InGaPSb (space group P-4m2) | r2SCAN meta-GGA | a-axis lattice constant 4.241 Å | unit-cell edge length c 12.10 Å
KCuCl$_{2}$, thin (11$\bar{2}$0)-oriented layer, with a thickness of about 10 Å, orientation given in the ordered crystal's own axes | HSE06 hybrid DFT | calculated bandgap 4.78 eV